Calculated properties

gaseous Bi(OtBu)3, name: tris(tert-butoxo)bismuth / binary-encounter-Bethe (BEB) theory on Hartree-Fock orbitals with an ωB97M-V threshold (remark: this method missed its lab check) / total electron-impact ionization cross section at the peak: 39.3 Å²